[HSE06] hexagonal intermetallic Zr3Pd2PtIn3 [P-62m]: energy of formation = -0.8 eV per atom